Simulation summary

| Formula | Symmetry | Case | Theory | Pd–Al nearest-neighbour bond length for charge +1 [Å] |
|---|---|---|---|---|
| GaAl$_{3}$P$_{4}$ | #215 | Pd interstitial, alloy with an ordered atomic arrangement | r2SCAN | 2.50 |